Calculated properties

1. HfPt2S6 (R-3, rhombohedral), 2D sheet, 1 layer: LDA electron affinity χ 4.9 eV
2. Ba2Cd2Sb3 (C2/m, monoclinic), Ag atom occupying a Cd lattice site (site 1 of 2), 12.5% Ag: r2SCAN length of lattice vector a 18.31 Å, lattice constant b 4.830 Å, c-axis lattice parameter 13.56 Å, average distance from the dopant site to its 4 nearest neighbors 2.943 Å, atomic volume change ΔΩ/Ω_0 -0.404 %
3. Rb2BaO2 (C2/m, monoclinic), N atom occupying an O lattice site, 1 in 14: PBEsol (remark: doubtful: the moment doesn't fit the electron count, so bands are partly filled on this k-mesh) total spin magnetic moment of the cell 1.167 μB, largest atomic spin magnetic moment 1.373 μB
4. Cd2OS(110) surface (Cmc2_1, orthorhombic), 10.5 Å film: PBEsol (remark: doubtful: the cells may differ in a second way, such as a distortion that only some of them made, so their differences needn't come from the stated change) electron affinity χ 5.0 eV